- a free-standing (101) film of 6 cation layers cut from tetragonal (P42/nmc) ZrO2, indexed on a 3.6 × 3.6 × 5.2 Å cell, bare, doped with 1 Ta for Zr and 1 N for O per 45 Å² cell, dopants in the middle layers: r2SCAN+rVV10 (remark: not checked against measurements) dopant-induced mean bond-vector change of cation layer 1 (counted from each surface and averaged over both faces) 0.04 angstrom, dopant-induced mean bond-vector change of cation layer 2 (counted from each surface and averaged over both faces) 0.06 angstrom, dopant-induced mean bond-vector change of cation layer 3 (counted from each surface and averaged over both faces) 0.12 angstrom
- W in place of Al at the NiAl(110)/Ta(110) (bcc) coincidence interface, substituting on the most open Al site, one solute atom per 0.70 nm², matched at 2:3 surface cells, rotated by 0°, Ta strained by 0.1% and 0.1%: DFT-r2SCAN (remark: not checked against measurements; an idealized interface, with no sites tried inside the Ta) impurity segregation energy with respect to a substitutional lattice site in bulk NiAl (negative if bound) -0.48 eV
- TiSi$_2$ [No. 63], I interstitial migration, at rest I takes a site of Si and pushes that atom out, in the fastest direction, along [001], under 1 bar of I2, as if the solution stayed dilute and no compound formed: r2SCAN + harmonic transition-state theory (remark: not checked against measurements; the lowest interstitial has a host atom off its site, which may take a high barrier to reach; the small cell strains the interstitial, raising its energy; the small cell strains the saddle, raising its energy; a lower path may have been missed; reaching this path from the most stable site may cost more) base-10 logarithm of the permeability in atoms per meter per second at 100 °C -133.0, base-10 logarithm of the permeability in atoms per meter per second at 400 °C -66.2, base-10 logarithm of the permeability in atoms per meter per second at 800 °C -35.2
- uncoated MgO(100) substrate, ordered monolayer of the thiol C4H10S (R-SH → RS* + H*, R = butyl, H* on a surface anion), 3.79 molecules per nm², 1 per cell: optB88-vdW on rev-vdW-DF2 geometries (remark: not checked against measurements; protons moved, so the layer isn't quite the equation's product) per-molecule reaction energy ΔE$_r$ (from the uncoated surface and gaseous reactant, ΔE$_r$ < 0 favorable) -0.92 eV